PtSi3P4 in I-42m / DFT-r2SCAN / net moment 0.00 μB per atom
Y3AlN in Pm-3m / DFT-r2SCAN / bulk modulus 93 GPa
CuVO₂ in C2/m, No. 12 / r²SCAN+U / density 5.36 g/cm³ / energy above competing phases 36 meV/atom
NaAsS₂ in Cc, No. 9 / r²SCAN+rVV10 / bulk modulus 23 GPa
Rb₃LuGe₂O₇(0001) surface in P6₃/mmc, No. 194 / DFT-r2SCAN / ionization potential 4.41 eV
TiNb₃O₈ in P4̄m2, No. 115 / DFT-r2SCAN / width of the clear window above the lowest plasmon 2.21 eV / width of the hyperbolic range of photon energy 0.26 eV / chroma C* 45 / lightness L* 47 / redness a* 36 / yellowness b* 27
Ag₂ZnGeTe₄ in I4̄2m, No. 121 / DFT-HSE06 / calculated least direct gap 0.34 eV
ZnBeTe₂ in I4̄2d, No. 122, temperature: 300 / Boltzmann equation in r²SCAN / mean lattice thermal conductivity in r2SCAN at 300 K 15.9 W/(m K) / lattice thermal conductivity in its worst direction at 300 K by the Boltzmann equation in r2SCAN 15.10 W/(m K) / ratio of the best direction's lattice thermal conductivity to the worst's at 300 K by the Boltzmann equation in r2SCAN 1.08 / mean width of the phonons, as a share of their frequency, at 300 K by the Boltzmann equation in r2SCAN 0.53 % / share of the lattice thermal conductivity that is tunnelling between modes at 300 K by the Boltzmann equation in r2SCAN 0.93 %
ordered GeSe₀.₅S₀.₅ in P2₁/m, No. 11 / HSE06 with spin-orbit coupling where it matters, over all directions / mean electron mass 0.48 electron masses
MnIr₂Se₄ in C2/m, No. 12 / Boltzmann equation in r²SCAN (remark: without scattering by spins) / ratio of the best direction's lattice thermal conductivity to the worst's at 300 K by the Boltzmann equation in r2SCAN 5.52 / lattice thermal conductivity in its worst direction at 300 K by the Boltzmann equation in r2SCAN 1.45 W/(m K) / mean lattice thermal conductivity in r2SCAN at 300 K 5.4 W/(m K)
Y₂SbTe₄(101̄7) surface in R3̄m, No. 166 / r²SCAN+rVV10 / surface energy 0.14 J/m²
K5SnP3 in P21/c, temperature: 300 / r²SCAN+rVV10 / lattice thermal conductivity along c at 300 K by the Boltzmann equation in r2SCAN 0.73 W/(m K)
LiCa₇Y₂BiS₄F₁₆ in Cmcm, No. 63 / DFT-HSE06 / calculated least direct gap 1.05 eV
Mg₄Cu₄InSn₃ in P4̄3m, No. 215 / DFT-r2SCAN / net moment 0.00 μB per atom
LaScTe₃ in Pnma, No. 62 / DFT-r2SCAN / net moment 0.00 μB per atom
PbPoS₃ in R3c, No. 161 / r²SCAN+rVV10 (remark: with spin-orbit coupling) / energy above competing phases 101 meV/atom